Calculated properties

Cu2Sb-type AlGeMn, palladium-for-manganese substitution, 1/8 substitution
functional: PBEsol
electronic density of states near the Fermi level (within about 0.4 eV): 0.561 states/eV per atom
spin polarization P close to the Fermi level: -34.60 %
cell spin magnetic moment: 10.91 μB
maximum local spin moment: 1.700 μB

Ti2AgAl5 (P4/mmm)
functional: r2SCAN
electronic density of states near the Fermi level (within about 0.4 eV): 0.408 states/eV per atom

PtSbSr (P$\bar{6}$m2)
functional: PBEsol
remark: doubtful
electronic density of states near the Fermi level (within about 0.4 eV): 0.472 states/eV per atom

Ag$_{4}$Sc$_{7}$TaZn$_{4}$ (C2/m), well-separated dopants
functional: HSE06
electronic density of states near the Fermi level (within about 0.4 eV): 0.572 states/eV per atom

Pt$_{8}$Ti (I4/mmm), lithium-for-platinum substitution (next to 11 Pt and 1 Ti), dopant: Li, 6.25%
functional: HSE06
electronic density of states near the Fermi level (within about 0.4 eV): 0.543 states/eV per atom

ScSe$_{5}$ (Cmcm)
functional: r2SCAN+D3(BJ)
remark: doubtful
electronic density of states near the Fermi level (within about 0.4 eV): 0.359 states/eV per atom

RhSn$_{2}$ (I4/mcm)
functional: HISS
electronic density of states near the Fermi level (within about 0.4 eV): 0.267 states/eV per atom

Co$_{2}$Ga$_{4}$Hf$_{3}$ (P$\bar{6}$), tin-for-gallium substitution (9-fold site), dopant: Sn, 12.5%
functional: PBEsol
electronic density of states near the Fermi level (within about 0.4 eV): 0.460 states/eV per atom

GaGe$_{7}$Ti$_{4}$ (C2), neutral gallium on the germanium site (site 5 of 5), 48 atoms per supercell
functional: r2SCAN
electronic density of states near the Fermi level (within about 0.4 eV): 0.288 states/eV per atom

Y2Cu3Al2 (C2/m)
functional: r2SCAN
electronic density of states near the Fermi level (within about 0.4 eV): 0.556 states/eV per atom
Hill shear modulus: 39.05 GPa
Hill Young's modulus E$_{H}$: 101.8 GPa
Poisson's ratio from the Hill-averaged bulk and shear moduli: 0.304
polycrystalline longitudinal elastic wave velocity v$_{l}$: 5.018 km s⁻¹
polycrystalline shear wave velocity: 2.662 km s⁻¹

AsCo$_{4}$Sb$_{3}$ (Pmm2)
functional: BLYP
electronic density of states near the Fermi level (within about 0.4 eV): 0.723 states/eV per atom

Ag$_{7}$Sn (Immm)
functional: PBEsol
electronic density of states near the Fermi level (within about 0.4 eV): 0.259 states/eV per atom

CuGaPd$_{6}$ (P4/mmm), neutral palladium on the gallium site, 32 atoms per supercell
functional: r2SCAN+rVV10
electronic density of states near the Fermi level (within about 0.4 eV): 0.880 states/eV per atom

ThCo9Si2 (I41/amd)
functional: r2SCAN
electronic density of states near the Fermi level (within about 0.4 eV): 0.998 states/eV per atom
spin polarization P close to the Fermi level: -51.20 %
maximum local spin moment: 1.464 μB

Al$_{6}$Cu$_{3}$Sr$_{2}$ (P31m)
functional: LDA
electronic density of states near the Fermi level (within about 0.4 eV): 0.455 states/eV per atom

La2Zn6Ge3 (P-62m)
functional: HSE06
electronic density of states near the Fermi level (within about 0.4 eV): 0.117 states/eV per atom

In$_{7}$Pd$_{8}$Ta (Cmmm), middle dopant–dopant configuration
functional: PBEsol
electronic density of states near the Fermi level (within about 0.4 eV): 0.434 states/eV per atom

CZr$_{2}$ (C2/m)
functional: HSE06
electronic density of states near the Fermi level (within about 0.4 eV): 0.450 states/eV per atom

ZrNi4In (F-43m), Sn substituting for In, 12.5% Sn
functional: OFR2
electronic density of states near the Fermi level (within about 0.4 eV): 0.847 states/eV per atom

Ag$_{2}$LaY (Fm$\bar{3}$m), lithium-for-silver substitution, 1/16 substitution
functional: HSE06
electronic density of states near the Fermi level (within about 0.4 eV): 0.693 states/eV per atom

AlPd$_{4}$Sr$_{2}$Zn$_{3}$ (P$\bar{4}$m2)
functional: HISS
electronic density of states near the Fermi level (within about 0.4 eV): 0.290 states/eV per atom

Mn5Si3-type Nb$_{5}$Si$_{3}$, tungsten-for-silicon substitution, dopant: W, 5.56%
functional: r2SCAN+SOC
electronic density of states near the Fermi level (within about 0.4 eV): 0.584 states/eV per atom

Al$_{2}$Sc$_{3}$Zn (P4/mmm), gallium-for-zinc substitution, 1/4 substitution
functional: rev-vdW-DF2
electronic density of states near the Fermi level (within about 0.4 eV): 0.567 states/eV per atom

N$_{2}$SiTi$_{3}$ (P6$_{3}$/mmc), aluminum-for-silicon substitution, 1/8 substitution
functional: LDA
electronic density of states near the Fermi level (within about 0.4 eV): 0.382 states/eV per atom